formula; case; theory; remark; Eth (thermochemical, 0 K) [eV]
electron-impact fragmentation of TaOBr2 gas into the cation TaBr2⁺ and the atomic anion O⁻; -; B2GP-PLYP-D3(BJ)//ωB97X-D3(BJ); not checked against measurements; 14.42
the gas-phase dissociative ionization e⁻ + IrCl2Br2 → IrCl2Br⁺ + Br + 2 e⁻; -; PBE0-D3(BJ)//ωB97X-D3(BJ); "not checked against measurements; a ground state's spin is unsure"; 11.15
the gas-phase ion-pair formation e⁻ + Mo(C4H6)(CO)2 → Mo(C4H6)(CO)⁻ + CO⁺ + e⁻; ligand: butadiene; ωB97M-V//ωB97X-D3(BJ); "not checked against measurements; a ground state's spin is unsure"; 15.24
the gas-phase dissociative ionization e⁻ + WO(OH) → WO + OH⁺ + 2 e⁻; -; B2GP-PLYP-D3(BJ)//ωB97X-D3(BJ); "not checked against measurements; a ground state's spin is unsure"; 17.75
gas-phase dissociative ionization e⁻ + MoO2(acac)2 → MoO2(acac) + acac⁺ (rearranged) + 2 e⁻; acac: acetylacetonato; PBE0-D3(BJ)//ωB97X-D3(BJ); not checked against measurements; 11.42
gas-phase dissociative ionization e⁻ + TaF5(PMe3) → TaF5 + PMe3⁺ + 2 e⁻; -; PBE0-D3(BJ)//ωB97X-D3(BJ); not checked against measurements; 8.87
electron-impact fragmentation of CH2FCN gas into the cation CHFCN⁺ and the atomic anion H⁻; parent molecule: fluoroacetonitrile; PBE0-D3(BJ)//ωB97X-D3(BJ); not checked against measurements; 13.06
gas-phase dissociative ionization e⁻ + InBr3(NCMe) → InBr3⁺ + MeCN + 2 e⁻; NCMe: acetonitrile; ωB97M-V//ωB97X-D3(BJ); not checked against measurements; 11.04
electron-impact fragmentation of TeHCl gas into the cation TeH⁺ and the atomic anion Cl⁻; -; PBE0-D3(BJ)//ωB97X-D3(BJ); not checked against measurements; 8.05
gas-phase ion-pair formation e⁻ + Cu(OH)(Me-amd) → Cu(Me-amd)⁺ + OH⁻ + e⁻; Me-amd: N,N'-dimethylacetamidinato; r²SCAN-D4//ωB97X-D3(BJ); not checked against measurements; 8.63
gas-phase ion-pair formation e⁻ + HfCl3(Me-amd) → HfCl3⁺ + Me-amd⁻ + e⁻; Me-amd: N,N'-dimethylacetamidinato; ωB97M-V//ωB97X-D3(BJ); not checked against measurements; 11.30
gas-phase dissociative ionization e⁻ + pyridazine → C4H3N2 (SMILES [c]1ccnnc1) + H⁺ + 2 e⁻; -; PBE0-D3(BJ)//ωB97X-D3(BJ); -; 18.24